At the PBEsol ΔSCF on r2SCAN+rVV10 geometries level, a C atom (bonded to 2 H, N and C, and to Zr of the surface) of intact adsorbed Hf(NEtMe)4 on bare m-ZrO$_2$($\bar{1}$11) surface (coverage 0.75 × 10¹⁴ cm⁻²) (remark: not checked against measurements) shows a shift in C 1s core binding energy relative to carbon attached to 2 H, N and another C in Hf(NMeEt)4 gas of -0.16 eV.